We ran r2SCAN meta-GGA on Y4Sb3Se [#65] and found that its root-mean-square Fermi velocity is 7.54 10⁵ m/s, its plasma frequency along a is 3.55 eV, its plasma frequency along b is 3.59 eV and its plasma frequency along c is 3.58 eV.